We ran DFT-r2SCAN on MnAgCaCl6 (P-31c, trigonal) and found that its Curie point temperature is 255 K, its magnon energy bandwidth is 56 meV, its spin wave stiffness D is 387 meV Å² and its Aex is 2.9 pJ/m.
We ran DFT-r2SCAN on GaCo6V (P4/mmm, tetragonal) and found that its Curie point temperature is 794 K, its mean-field critical temperature is 1100 K, its Weiss temperature is -378 K, its magnon energy bandwidth is 669 meV, its spin wave stiffness D is 638 meV Å² and its Aex is 19 pJ/m.
When Mg3MnO8B2 (C2/m, monoclinic) is calculated with r2SCAN+U, the Curie point temperature is 11 K, the mean-field critical temperature is 68 K and the Weiss temperature is 68 K.
We ran DFT-r2SCAN on Zr3Cr2Mn7 (R-3m) and found that its Curie point temperature is 930 K, its spin wave stiffness D is 1180 meV Å² and its Aex is 16 pJ/m.
We ran DFT-r2SCAN on Cr3Zn2MgO8 (R-3m, rhombohedral) and found that its Curie point temperature is 114 K, its mean-field critical temperature is 160 K, its Weiss temperature is 160 K, its magnon energy bandwidth is 44 meV, its spin wave stiffness D is 71 meV Å² and its Aex is 1.6 pJ/m.
When discandium carbide (P63/mmc, hexagonal) is calculated with DFT-r2SCAN, the Curie point temperature is 22 K, the mean-field critical temperature is 23 K, the Weiss temperature is 23 K and the magnon energy bandwidth is 110 meV.
We ran DFT-r2SCAN on Al3Y9N2 (P-3m1, trigonal) and found that its Curie point temperature is 9.8 K.
When FeCa2O4 (I4/mmm, tetragonal) is calculated with DFT-r2SCAN, the Curie point temperature is 293 K, the mean-field critical temperature is 998 K and the Weiss temperature is 998 K.
We ran DFT-r2SCAN on GaRh3Ni (Cmcm, orthorhombic) and found that its Curie point temperature is 187 K and its Weiss temperature is 177 K.
When RuCr5Ta6 (Immm, orthorhombic) is calculated with DFT-r2SCAN, the Curie point temperature is 301 K.
When Ni2HgTeO6 (R3, rhombohedral) is calculated with DFT-r2SCAN, the Curie point temperature is 125 K, the mean-field critical temperature is 202 K, the Weiss temperature is -219 K and the magnon energy bandwidth is 55 meV.
When Cd2AgRb3F9 (P-3m1, trigonal) is calculated with DFT-r2SCAN, the Curie point temperature is 116 K.